amorphous SiO$_2$ with 4.1 OH per 100 Å² of surface, full inhibitor layer of hexamethyldisilazane (bound by SiMe3(NHSiMe3) + H* → SiC3H9* + SiC3H11N), inhibitor coverage 2.8 nm⁻² (molecules), 1.45 nm² cell | r2SCAN+rVV10 (remark: one patch of a glass that a learned potential made; the slab has a lower form) | maximum pinhole diameter after loss of the most weakly bound molecule 5.1 Å | A$_{vdW}$/A$_{surface}$, with A$_{vdW}$ the area covered by the molecules' van der Waals spheres 0.79 | diameter of the largest pinhole in the layer 3.2 Å | average height of each molecule's highest atom above the surface 3.1 Å
clean (110) facet of W, full inhibitor layer of phenylphosphonic acid (bound by PhPO3H2 → PC6H6O3* + ½ H2), inhibitor coverage 2.0 nm⁻² (molecules), 1.48 nm² cell | r2SCAN+rVV10 | maximum pinhole diameter after loss of the most weakly bound molecule 6.1 Å | A$_{vdW}$/A$_{surface}$, with A$_{vdW}$ the area covered by the molecules' van der Waals spheres 0.90 | diameter of the largest pinhole in the layer 2.0 Å | average height of each molecule's highest atom above the surface 4.6 Å